Calculated properties

N vacancy close to the Si3N4/Al0.25Ga0.75N interface for the two polar orientations of Al0.25Ga0.75N, 5.5 Å into a-Si3N4 from interface 1, where Si3N4 meets the metal-polar (0001) face of Al0.25Ga0.75N, site with 3 bonds to Si by HSE06 (remark: one site in one model; the defect moves or rebonds away from this site; this method missed its lab check) → isotropic 29Si hyperfine splitting constant of the atom bearing the most spin density, in the 0 charge state -367.6 MHz
ZnO, Pd substitutional on Zn, defects with charge +1 and 3 unpaired electrons, no phonon scattering by free carriers, mean over crystal directions by PBEsol (partly with r²SCAN force constants) + T-matrix and Boltzmann transport (remark: the same calculation in r2SCAN missed its lab check on dopants that give free carriers; the defect's scattering is probably a little low; leaves out scattering by the defect's spin or reorientation) → number density of defects degrading the 300 K lattice thermal conductivity by 10% 1.2e+19 per cm³, number density of defects degrading the 300 K lattice thermal conductivity by 50% 2.6e+20 per cm³
gaseous Pd(OH)(hfac), name: (hexafluoroacetylacetonato)(hydroxo)palladium by ωB97M-V//ωB97X-D3(BJ) → O 2p weight in the hole orbital created by vertical ionization 64 %, Pd 4d weight in the hole orbital created by vertical ionization 32 %, RMS radius of the vertically ionized orbital 1.5 Å
one chlorine atom introduced into the amorphous TiSi structure, for 50% equilibrium filling of the most stable site under ideal Cl2 gas, averaged over the simulated samples by RPBE on rescaled r²SCAN geometries (remark: not checked against measurements; a site's energy may be too low, if the glass itself settled; a most stable site has a host atom moved to another place, and a lower one may have been missed; a learned potential made the glass) → base-10 logarithm of the gas pressure in bar at 25 °C 11.4, base-10 logarithm of the gas pressure in bar at 100 °C 11.0, base-10 logarithm of the gas pressure in bar at 400 °C 10.1
amorphous HfO2 with 6.7 F atoms/nm², surface Hf atom (bonded to 5 O and F, and to O of the adsorbate; 3.9 Å below the adsorbate-free surface's top heavy atom; one of 2 alike) beside adsorbed atomic O, adsorbed at an areal density of 0.84/nm² by HSE06 ΔSCF on r²SCAN+rVV10 geometries (remark: its lab check passed, but had no case like this; one small patch, and a learned potential made the glass; the surface is metastable, as it has a lower form; a bond of the surface opens; less sure for a transition metal in a compound) → Hf 4f7/2 relative binding energy (substrate line set to zero) 0.51 eV
amorphous ternary oxide containing indium and gallium in a mole ratio of 1 to 5, O atom (neighbours Ga at 1.90 Å (which has 4 O), Ga at 1.93 Å (4 O), Ga at 2.12 Å (5 O), In at 2.20 Å (6 O)), melt-quench model no. 7, without defects, 1 eV smearing, energy calibration from the experimental ZnO peak position by r²SCAN with a full core hole (remark: not checked against measurements; a learned potential made the glass) → O K-edge absorption intensity at the top of peak 1 of 2 (as a cross section) 1.45 Mb, σ_abs at O K-edge peak 2 of 2 0.95 Mb
monoclinic ordered Sc0.125Al0.875N (space group Cm), Pd substitutional on Sc, atomically ordered alloy by HSE06 → most positive stable charge state 2 e, lowest thermodynamically stable charge state -3 e
amorphous ternary oxide containing indium and zinc in a mole ratio of 1 to 2, Zn atom (neighbours O at 1.83, 1.88 and 1.99 Å; nearest metal Zn at 2.88 Å; 2.19 Å from the defect) at an O vacancy (charge +2; the missing O was bonded to 2 In and 1 Zn; nearest metals In at 2.1 Å, Zn at 2.2 Å, In at 2.3 Å, Zn at 2.6 Å and Zn at 3.2 Å) by r²SCAN (remark: not checked against measurements; a learned potential made the glass; without the cell's charged background, about 0.2 eV higher per unit of positive charge; with the core hole its sign may differ) → initial-state Zn 1s core-level binding energy shift relative to the Zn average in the defect-free film 1.33 eV, initial-state contribution to the Zn 1s binding energy shift, referenced to the same atom with no defect present 1.20 eV
amorphous InGaZnO_x (In/Ga/Zn molar ratio 2/3/1), O atom (bonded to 2 In and 1 Ga; 2.83 Å from the defect) at an O vacancy holding one H (charge +1; as H on metal; the missing O was bonded to 1 In, 2 Ga and 1 Zn; nearest metals Ga at 2.0 Å, Zn at 2.1 Å, In at 2.3 Å, Ga at 2.4 Å and Ga at 3.4 Å) by LAK on r²SCAN geometries (remark: such values missed their lab check; a learned potential made the glass; includes a lasting rearrangement of the glass) → electric quadrupole coupling constant C_Q of the O-17 nucleus 4.10 MHz
m-ZrO2(-111), clean surface, etch step *ZrBr + HBr(g) → *ZrBr-Br + H (on 1 O), where Br is shared with Zr (HBr splitting its H-Br bond; once the site has reacted with 1 HBr), surface unit cell of 1.33 nm² by HSE06-D3(BJ)//r²SCAN+rVV10 (remark: not checked against measurements; a barrierless path may exist; a higher saddle may lie on the way; other bonds change too; the product isn't quite the equation's; the saddle covers only a later part of the step; the saddle covers only part of the step) → ETS − E_intermediate for the reverse step 0.79 eV
hexagonal NbN (space group P-6m2), Li substitutional on Nb by optB86b-vdW on r²SCAN geometries (remark: not checked against measurements) → dissolution energy of Li with elemental bulk Li and Nb as reference states 2.27 eV
amorphous ternary oxide containing indium and zinc in a mole ratio of 2 to 1, O atom (bonded to 3 In and 1 Zn; 2.87 Å from the defect) (the lower in coupling of 2 such) at interstitial H (charge -1; as H on metal; nearest metals In at 1.8 Å, In at 2.0 Å, Zn at 2.9 Å, Zn at 3.1 Å and In at 3.4 Å) by HSE06 on r²SCAN geometries (remark: such values missed their lab check; a learned potential made the glass; usually not the lowest form at this charge) → electric quadrupole coupling constant C_Q of the O-17 nucleus -0.35 MHz
Mo(CH2CHCH2)Cp(CO)2 adsorbed on Mo(321) precovered with 10.8 H per nm², 1.67 nm² surface supercell by r²SCAN+rVV10//rev-vdW-DF2 (remark: the same calculation in rev-vdW-DF2 missed its lab check on clean surfaces; an adsorbate's ring lies on the surface, and has nearly left its metal) → energy of adsorption (negative = exothermic) -3.57 eV
gaseous Si(OH)(OtBu)3, name: tris(tert-butoxy)(hydroxy)silane by binary-encounter-Bethe (BEB) theory on G0W0 levels//ωB97X-D3(BJ) (remark: not checked against measurements) → 100 eV total electron ionisation (EI) cross-section 43.9 Å², 200 eV total electron ionisation (EI) cross-section 35.3 Å², 500 eV total electron ionisation (EI) cross-section 20.9 Å², 1000 eV total electron ionisation (EI) cross-section 12.7 Å²
MgO, defect pair of a F substitutional on O and a F substitutional on O, charge +1, spin 1/2, about D2h symmetry, nucleus: Mg with 4 O at 2.02 to 2.09 Å, with the most spin, mean of 2 alike by HSE06 (remark: this charge is never the stable one) → e²qQ/h for ²⁵Mg -5.20 MHz, quadrupolar asymmetry parameter ηQ 0.65, Voronoi spin population of the atom 0.145 electrons, net s-electron spin within the atom's projector augmented-wave sphere 0.032 electrons, integrated p spin density inside the atomic PAW sphere 0.014 electrons, d-orbital spin population in the atom's PAW sphere 0.003 electrons
4H-SiC (space group P63mc), Mg on Si's site next to S on C's site, in its lowest form at each charge by HSE06 (remark: not checked against measurements) → lowest eigenvalue of the elastic dipole tensor in charge state 0 (positive for lattice expansion) 15.4 eV, second-largest principal component of the elastic dipole tensor for charge state 0 (positive if the defect expands the lattice) 26.0 eV, largest eigenvalue of the defect force-dipole tensor at charge 0 (positive when the defect expands the lattice) 26.0 eV
diffusion of the pair of substitutional Cu and a vacancy on Ni sites along the Σ3 (112)[1-10] symmetric tilt grain boundary in CsCl-type NiAl by RPBE (remark: not checked against measurements; may depend on the cell's width) → defect segregation energy with respect to bulk NiAl (negative = bound) -0.15 eV
[Ag(C2H8N2)2]⁺ in aqueous solution, roughly tetrahedral, singlet, ligand bound by 4 amine N; ligand, in any protonation state: ethylenediamine by B3LYP-D4/C-PCM with no outer waters → r(N–H) for the most positive H 1.020 Å, zero-point vibrational energy 592.8 kJ mol⁻¹, coordination number of silver 4
H-covered AlN(0001), neutral Sb atom on N's site, 3/4 of top-layer atoms capped by H, 1.00 nm² supercell by HSE06-D3(BJ)//r²SCAN+rVV10 (remark: r2SCAN+rVV10 missed its lab check; includes a rearrangement of the surface; other bonds change too) → segregation energy from the sixth atomic layer to the second atomic layer (negative if favourable) -5.76 eV
gaseous SbCl3(OMe2), name: trichloro(dimethyl ether)antimony by ωB97M-V//ωB97X-D3(BJ) (remark: not checked against measurements) → vertical IP 9.94 eV, AIE 9.32 eV, EA (vertical) 0.12 eV, adiabatic electron affinity (anion is a weakly bound complex of fragments) 1.71 eV, E(neutral) − E(anion) at the optimised anion geometry (weakly bound fragments) 3.80 eV
cation-deficient wurtzite Zn0.67Mg0.33O with 4.17% of cation sites vacant to compensate Si on 4.17% of cation sites, cell relaxed to zero stress, single Zn28Mg16Si2O48 SQS, all units switched together via the layered hexagonal phase by PBEsol (remark: the same calculation in r2SCAN+rVV10 missed its lab check; real films switch at far lower fields) → theoretical intrinsic coercivity from the steepest slope of the polarization-reversal path, forward 12.7 MV/cm, homogeneous-switching coercive field from the path's steepest slope, backward 11.6 MV/cm
wz-CdS (P6_3mc) with Cl substituting on 6.25% of the S sites, 1.2×10²¹ cm⁻³, ordered doping with neutral centers, lattice parameters constrained to undoped r2SCAN+rVV10 values, excluding spin-orbit coupling by TASK on r²SCAN geometries (remark: the same calculation in HSE06 missed its lab check) → calculated doping-induced band gap change between the host-like band edges -0.157 eV
dissociation of adsorbed Ir(CH2CHCH2)(CO)3 into adsorbed Ir(CH2CCH2)(CO)3 and H on NH-precovered Ir(211) (7.7 NH per nm²), 1.82 nm² surface supercell by harmonic transition-state theory on r²SCAN+rVV10//rev-vdW-DF2 (remark: the same calculation in rev-vdW-DF2 missed its lab check on clean surfaces' barriers; the barrier may be far too high, as the path may not begin at the reactant's lowest pose; may be too fast, as any rise to the separated fragments isn't counted) → decadic logarithm of the reactive sticking coefficient at 300 °C in the absence of blocking by the layer 0.0
F on O's site in amorphous In-Ga-Zn oxide (In:Ga:Zn = 4:1:1) by HSE06 (remark: a learned potential made the glass; not checked against measurements; a lower hop is often missed; one hop doesn't show how mobile it is) → site-to-site standard deviation of the lowest single-hop migration barrier of F in charge state +1 0.55 eV